Calculated properties

## gaseous NI2, name: nitrogen diiodide
binary-encounter-Bethe (BEB) theory on G0W0 levels//ωB97X-D3(BJ) results
remark: not checked against measurements
total electron-impact ionization cross section at 70 eV: 12.5 Å²
total electron-impact ionization cross section at 100 eV: 11.6 Å²
total electron-impact ionization cross section at 200 eV: 8.58 Å²
total electron-impact ionization cross section at 500 eV: 4.78 Å²
total electron-impact ionization cross section at 1000 eV: 2.83 Å²

## gaseous TeBr2, name: tellurium dibromide
binary-encounter-Bethe (BEB) theory on G0W0 levels//ωB97X-D3(BJ) results
remark: not checked against measurements
total electron-impact ionization cross section at 70 eV: 13.9 Å²
total electron-impact ionization cross section at 100 eV: 12.8 Å²
total electron-impact ionization cross section at 200 eV: 9.29 Å²
total electron-impact ionization cross section at 500 eV: 5.09 Å²
total electron-impact ionization cross section at 1000 eV: 3.00 Å²

## gaseous ZnEtPh, name: ethyl(phenyl)zinc
binary-encounter-Bethe (BEB) theory on G0W0 levels//ωB97X-D3(BJ) results
remark: not checked against measurements
total electron-impact ionization cross section at 70 eV: 23.4 Å²
total electron-impact ionization cross section at 100 eV: 22.8 Å²
total electron-impact ionization cross section at 200 eV: 18.4 Å²
total electron-impact ionization cross section at 500 eV: 11.2 Å²
total electron-impact ionization cross section at 1000 eV: 6.90 Å²

## gaseous TeH(OtBu), name: (tert-butoxo)hydridotellurium
binary-encounter-Bethe (BEB) theory on G0W0 levels//ωB97X-D3(BJ) results
remark: not checked against measurements
total electron-impact ionization cross section at 70 eV: 19.1 Å²
total electron-impact ionization cross section at 100 eV: 18.3 Å²
total electron-impact ionization cross section at 200 eV: 14.3 Å²
total electron-impact ionization cross section at 500 eV: 8.25 Å²
total electron-impact ionization cross section at 1000 eV: 4.97 Å²

## gaseous LaCl2(NEt2), name: dichloro(diethylamido)lanthanum
binary-encounter-Bethe (BEB) theory on G0W0 levels//ωB97X-D3(BJ) results
remark: not checked against measurements
total electron-impact ionization cross section at 70 eV: 27.1 Å²
total electron-impact ionization cross section at 100 eV: 26.0 Å²
total electron-impact ionization cross section at 200 eV: 20.2 Å²
total electron-impact ionization cross section at 500 eV: 11.6 Å²
total electron-impact ionization cross section at 1000 eV: 6.98 Å²

## gaseous RuI2, name: ruthenium diiodide
binary-encounter-Bethe (BEB) theory on G0W0 levels//ωB97X-D3(BJ) results
remark: not checked against measurements
total electron-impact ionization cross section at 70 eV: 16.7 Å²
total electron-impact ionization cross section at 100 eV: 15.5 Å²
total electron-impact ionization cross section at 200 eV: 11.6 Å²
total electron-impact ionization cross section at 500 eV: 6.54 Å²
total electron-impact ionization cross section at 1000 eV: 3.90 Å²